Calculated properties

| Crystal | Space group | Theory | m_e* along c [m₀] | Effective mass of electrons along the crystallographic a axis [m₀] |
|---|---|---|---|---|
| Ca2FeAlO5 | Pnma | r2SCAN+U | 26 | 38 |